{"formula": "triclinic Zn2Cd2PSe2Br", "sg": "P1", "case": "Li_Zn", "xc": "derived from HSE06, and from the study of a defect (r²SCAN+rVV10, against HSE06's band edges, with one trapped carrier's self-interaction removed)", "ΔE between dopant acceptor level E_A and nearest band edge [eV]": 0.86}